Calculated properties

Calculations on V_O near the HfSiO4/Si(001) interface (1.2 Å into a-HfSiO4 from interface 2 (lower Si(001)/a-HfSiO4 interface), site bonded to 1 Hf and 1 Si) with HSE06 (remark: one site in one model; a metastable level; not converged with the cell's size; a lower structure may be missing; this method missed its lab check) yield a (+2/+1) charge transition level above the Si VBM of 0.02 eV, a (+2/+1) charge transition level below the CBM of Si of 1.11 eV, a Fermi level above the amorphous HfSiO4 VBM at which charge states +2 and +1 have equal formation energy of 3.33 eV and an energy from the +2/+1 transition level up to the amorphous HfSiO4 CBM of 2.57 eV. With PBE0-D3(BJ)//ωB97X-D3(BJ), we obtain for gas-phase protolytic ligand exchange between Ga(CH3)3 and CH3CH(CH3)OH forming Ga(CH3CH(CH3)O)(CH3)2 and CH4 (remark: the same calculation in ωB97M-V missed its lab check on activation energies) a singlet TS enthalpy relative to isolated reactants (T = 298 K) of 22.3 kJ/mol. With rev-vdW-DF2, we obtain for H2 adsorbed on Ru(10-15) precovered with 2.4 Me-amd per nm² (1.69 nm² cell, Me-amd: N,N'-dimethylacetamidinate) (remark: an adsorbed state may be short-lived; it may split as it lands) a d(H_ads–Ru_surf), shortest of 1.71 Å and an adsorbate H–H bond length of 0.98 Å. With r²SCAN, we obtain for Ga on In's site at the P core of the 30° Shockley partial in InP (F-43m) (Burgers vector 1/6⟨112⟩, line along ⟨110⟩, glide plane (111), core structure: glide set, with its core atoms paired along the line, one defect per 16.7 Å of line) a Ga nearest-neighbour distance at the dislocation core (q = 0) of 2.36 Å, a Löwdin charge on Ga at the dislocation core in charge state 0 of 0.15 e, a distance from the dislocation core center to the most stable site, q = 0 of 6.5 Å and a ΔV/V (Voronoi) of its most favorable site in the clean core (q = 0) of -2.6 %. With rev-vdW-DF2//r²SCAN+rVV10, we obtain for the MoCl5/Si0.5Ge0.5(100) adsorption system, clean p(2×2) substrate with buckled dimers (coverage 0.82 per nm², reacted: split into MoCl3 (on Ge and Si) and 2 × Cl (on Si), 2 Mo-Cl bonds opened) (remark: the same calculation in r2SCAN+rVV10 missed its lab check; one random arrangement of the alloy; other products may be lower) a reaction energy for chemisorption from the gas, with reaction at the surface (negative = exothermic) of -3.65 eV. Calculations on rock salt GaN with Be on 8.33% of the cation sites and Zr on 8.33% of the cation sites (stress-free, one quasi-random Ga40Be4Zr4N48 cell) with LDA (remark: not checked against measurements) yield an a lattice parameter of 4.221 Å. With r²SCAN, we obtain for cleavage through a sheet of Al on Ni sites in the (110) plane of NiAl (Pm-3m) (2.16 Al per nm² or 1 per 4 primitive cells of the plane, neutral cell, cut between atomic planes 2.02 Å apart, with Ni and Al outermost on both sides) an energy per unit area to pull the two half-crystals rigidly apart by 0.25 Å of 0.306 J/m2, an energy per unit area to pull the two half-crystals rigidly apart by 0.45 Å of 0.787 J/m2, an energy per unit area to pull the two half-crystals rigidly apart by 0.52 Å of 0.973 J/m2, an energy per unit area to pull the two half-crystals rigidly apart by 0.65 Å of 1.316 J/m2, an energy per unit area to pull the two half-crystals rigidly apart by 0.9 Å of 1.921 J/m2 and an energy per unit area to pull the two half-crystals rigidly apart by 1.4 Å of 2.751 J/m2. Calculations on an O atom (bonded to 1 Ti at 1.95 Å and 3 Hf at 2.03 to 2.70 Å; 2.8 Å from the defect's centre; 1.9 Å into the amorphous HfO2 from the electrode's outer plane) at interstitial N (0.3 Å outside the electrode's outer plane) in a stack of Ti3AlC(001)/a-HfO2/Ti3AlC(001) stack with LAK ΔSCF on r²SCAN geometries (remark: atoms' shifts narrowly missed their lab check; one small model of the interface; the stack's own moments are left out) yield a XPS binding-energy shift of O 1s from the same atom's defect-free value of -0.21 eV. With rev-vdW-DF2, we obtain for the reaction Hf(CH3O)* + H* → Hf* + CH3OH* on Si-terminated HfSi(210) (axes b < c < a) (remark: this method puts whole depositions too far uphill) a surface reaction energy ΔE, each adsorbate in its own cell of 1.60 eV. Calculations on MgZnO2 (Pmc2₁) with Ga replacing 3.12% of the Mg atoms, a dopant density of 6.6×10²⁰ cm⁻³ (non-SOC calculation, ordered alloy host at its undoped r2SCAN lattice constants, periodic neutral impurity array) with LAK on r²SCAN geometries (remark: the same calculation in HSE06 missed its lab check) yield a Fermi energy measured from the top of the valence band of 3.506 eV, an absorption-edge blueshift of 0.657 eV, an optical (conductivity) effective mass of electrons of 0.443 m_e and a bare free-carrier plasmon energy of 1.44 eV. Calculations on Si solute at the Σ5 (210)[001] STGB in bcc W (taking the place of tungsten atoms, 1.11 solute atoms per square nanometre) with PBEsol + Landauer transport (remark: the same calculation in r2SCAN missed its lab check on pure metals' clean boundaries; the functionals differ widely on the added resistance; may not be converged) yield an additional specific resistance due to the solute of 0.020 fΩ m², a specific resistance (resistance × area) of 1.35 fΩ m², a mean probability of electron backscattering at the interface of 55.8 % and a ballistic Landauer conductance per unit area of 0.4129 ×10¹⁵ S/m². Calculations on the band of the in-plane vibration of H bonded to three Rh (the higher in wavenumber of 2 such; 5 modes per cell) at the reacting site before the step SiH3* → SiH2* + H* (earlier: SiH4 dissociates at its bond to H) on pristine Rh(111) (1.0 nm² surface cell) with r²SCAN+rVV10 (remark: not checked against measurements; two H had left the Si atom beforehand, which the equation doesn't show) yield an infrared intensity per cell for polarization perpendicular to the surface of 1.3 km/mol. Calculations on Li-Ta codoped zincblende GaN with 4.17% and 4.17% of the cations replaced, respectively (0 GPa, Ga44Li2Ta2N48 quasirandom supercell, single configuration) with r²SCAN+rVV10 yield an average Bader charge of Ga of 1.65 e, an average Bader charge of Ta of 2.50 e, an average Bader charge of Li of 0.87 e and an average Bader charge of N of -1.65 e. Calculations on the reaction Pt(CH2CHCH2)2* → Pt(CH2CHCH2)(CH2CHCH)* + H* on Si-terminated PtSi(011) (axes b < a < c) precovered with 3.8 CH2CHCH2 per nm² (1.58 nm² cell) with harmonic transition-state theory on RPBE//rev-vdW-DF2 (remark: the layer rearranges into a higher form than its reference, and a lower one may exist; any barrier to entering the layer is left out; may be too fast, as any rise to the separated fragments isn't counted) yield a base-10 logarithm of the reaction probability per incident gas molecule at 300 °C, if not blocked by the layer of -15.8. With HSE06 on r²SCAN geometries, we obtain for an O atom (bonded to 2 In and 2 Zn; 3.11 Å from the defect) at an O vacancy with one H 2.6 Å away (charge +1; as H on metal; the missing O was bonded to 1 In and 3 Zn; the metals nearest to the vacant site are Zn at 2.4 Å, Zn at 2.6 Å, Zn at 2.7 Å, In at 2.9 Å and Zn at 3.1 Å) in amorphous oxide of In and Zn in the atomic ratio 1:5 (remark: such values missed their lab check; a learned potential made the glass; includes a lasting rearrangement of the glass) a ¹⁷O NMR quadrupolar coupling parameter C_Q of 2.37 MHz. Calculations on an O atom (bonded to 2 Ga and 1 Zn; 3.95 Å from the defect) at interstitial H (charge -1; as a hydroxyl; nearest metals Zn at 2.4 Å, Ga at 2.5 Å, Ga at 2.6 Å, Zn at 2.7 Å and Ga at 3.0 Å) in amorphous oxide of Ga and Zn in the atomic ratio 1:1 with HSE06 on r²SCAN geometries (remark: such values missed their lab check; a learned potential made the glass; metals trap two of the electrons; includes a lasting rearrangement of the glass) yield a ¹⁷O NMR quadrupolar coupling parameter C_Q of -5.82 MHz. Calculations on the reaction SiHCl3(g) → SiCl3* + H* (dissociative adsorption) at the two atoms of one dimer (bare Ge and bare Ge) on otherwise Cl-terminated Ge(001)-(2×1) (2.56 nm² supercell) with transition-state theory on RPBE//r²SCAN+rVV10 (remark: r2SCAN+rVV10 missed its lab check on barriers) yield a log10 of the rate in s⁻¹ per unoccupied site for gas-phase reactant at 1 Torr crossing the barrier at 300 °C of -11.3, a log10 of the rate in s⁻¹ per unoccupied site for gas-phase reactant at 1 Torr crossing the barrier at 400 °C of -9.5 and a log10 of the rate in s⁻¹ per unoccupied site for gas-phase reactant at 1 Torr crossing the barrier at 500 °C of -8.1. Calculations on a Se substitutional on O in bixbyite indium(III) oxide (Ia-3) (spin-polarized, total moment 1 μB at charge state +3 and 0 μB at charge state +2, not the lowest-energy structure but a metastable one at charge state +3) with HSE06 + one-dimensional multiphonon theory (remark: it has rearranged away from the named sites; one charge is never the lowest (negative U); from an extrapolated curve; other routes probably dominate; such values missed their lab check badly, and real capture can be far faster) yield a direct nonradiative multiphonon electron capture cross section at T = 300 K, initial charge state +3 of 3.5e-21 cm², a direct nonradiative multiphonon electron capture cross section at T = 150 K, initial charge state +3 of 4.6e-23 cm², a direct nonradiative multiphonon electron capture cross section at T = 450 K, initial charge state +3 of 6.3e-20 cm², an electron trapping coefficient at 300 K via direct multiphonon emission, trap charge state +3 prior to capture of 8.8e-14 cm³/s and an apparent activation energy for thermally activated electron capture, from σn(T) near 300 K, capture at charge +3 of 0.19 eV. Calculations on a surface Ta atom (bonded to 10 Ta, and to Ru of the adsorbate; 0.1 Å above the adsorbate-free surface's top heavy atom; one of 2 alike) beside the adsorbed product of the step RuCp2 → Ru(C5H5)* + C5H5* on bare Ta(110) (coverage 0.81 per nm²) with r²SCAN+rVV10 (remark: the product may have lower forms) yield a shortest Ta–Ta bond length of 2.81 Å, a longest Ta–Ta bond length of 3.39 Å and a Ta–Ru(ads) bond length of 2.77 Å. With RPBE on r²SCAN geometries, we obtain for K_Ru in a-Ru50Ti50 (mean of the per-site values) (remark: not checked against measurements; a learned potential made the glass) an E_sub (vs. bulk K and bulk Ru) of 5.00 eV. Calculations on an In atom (bonded to 6 O; 3.75 Å from the defect) at an O vacancy holding one H (charge +1; as H on metal; the missing O was bonded to 4 In; nearest metals In at 2.0 Å, In at 2.2 Å, In at 2.4 Å, In at 2.6 Å and In at 3.3 Å) in amorphous In-Ga oxide (In:Ga = 3:1) with r²SCAN (remark: not checked against measurements; a learned potential made the glass; without the cell's charged background, about 0.2 eV higher per unit of positive charge; with the core hole its sign may differ) yield an initial-state In 1s binding energy relative to the average for indium in the defect-free film of 0.01 eV and an initial-state chemical shift of the In 1s XPS binding energy from the same atom's defect-free value of 0.08 eV. Calculations on an O atom (neighbours In at 2.13 Å (which has 6 O), In at 2.14 Å (5 O), In at 2.16 Å (6 O)) in amorphous oxide of In and Ga in the atomic ratio 1:1 (quenched structure 5, no defects, broadening of 1 eV, energy axis shifted so the ZnO peak matches experiment) with r²SCAN with a full core hole (remark: such values missed their lab check; a learned potential made the glass) yield an O K-edge absorption onset at a cross section of 0.25 Mb of 531.38 eV, an O K-edge XAS centroid (528–548 eV) of 538.14 eV, a position of the 1st of 3 absorption peaks at the O K edge of 533.2 eV, an O K-edge absorption peak energy (2nd of 3 peaks) of 538.3 eV and a hν at O K-edge XAS peak 3 of 3 of 540.4 eV. Calculations on an In atom (with a share of the trapped electrons; neighbours O at 2.14, 2.21, 2.33 and 2.36 Å; nearest metal Ga at 2.86 Å; 1.87 Å from the defect) at an O vacancy holding one H (charge -1; as H on metal; the missing O was bonded to 2 In and 1 Ga; nearest metals In at 1.9 Å, Ga at 1.9 Å, In at 2.4 Å, Zn at 2.6 Å and Zn at 3.3 Å) in amorphous oxide with a metal composition of In:Ga:Zn = 2:1:3 with r²SCAN (remark: a learned potential made the glass; it may ionize in a larger cell; metals trap two of the electrons, and in HSE06 such forms are almost never as stable as charge +1) yield a number of s electrons gained within the atom's sphere on introducing the defect of 0.15. Calculations on a 2-atom Bi cluster on monolayer 1T-SnS2 (unreacted with the surface) with r²SCAN+rVV10 (remark: this method missed its lab check) yield a total energy difference, heaped or upright configuration minus flat-lying configuration of 0.11 eV.